Simulation summary

Calculations on an aluminum atom occupying a gallium lattice site neighboring a native nitrogen interstitial in α-GaN (charge 0, spin 1/2, about C1 symmetry, nucleus: Ga with 4 N at 1.91 to 1.96 Å, 4.42 Å from the atom with the most spin) with DD-PBE0 on HSE06 geometries yield a ⁶⁹Ga quadrupole coupling constant of 6.74 MHz and a Voronoi spin population of the atom of 0.002 electrons.